Calculated properties

[GGA-PBEsol] YGaN2 [P-4m2]: volume = 14.5 Å³/atom
[HSE06 hybrid DFT] orthorhombic Al4CuIr2Ni [Cmmm, orthorhombic]: bulk modulus = 188 GPa
[GGA-PBEsol] orthorhombic N2NbV [Imm2, orthorhombic], ε_[001] = +2.4%, uniaxial: lattice constant a = 2.824 Å, lattice constant b = 5.476 Å, lattice constant c = 5.022 Å, density = 7.348 g/cm³, mean distance to the nearest neighbour = 2.119 Å, shortest distance from Nb to its first shell of neighbours = 2.140 Å
[r2SCAN meta-GGA] tetragonal SrYZn [P4/nmm, tetragonal] (remark: doubtful): resistivity from phonons at 300 K (in the basal plane) = 97.96 μΩ cm, resistivity from phonons at 300 K (along c) = 323.5 μΩ cm, electron-phonon coupling constant λ = 0.526, electrons' mean free path at 300 K = 2.745 nm